Calculated properties

formula & system & theory & remark & E_B(Hf 4f7/2) − E_B(substrate Hf 4f7/2) [eV] & initial-state contribution to the Hf 4f7/2 core-level shift relative to the substrate peak [eV] & relaxation contribution to the Hf 4f7/2 chemical shift with respect to the substrate peak [eV] \\
\hline
clean (-111) face of HfO₂ in the monoclinic phase & surface Hf atom (bonded to 6 O and H; 1.4 Å below the adsorbate-free surface's top heavy atom) beside intact adsorbed SiHMe3, θ = 0.76 nm⁻² & r2SCAN ΔSCF on r2SCAN+rVV10 geometries & its lab check passed, but had no case like this; less sure for a transition metal in a compound & 0.05 & 0.02 & 0.03 \\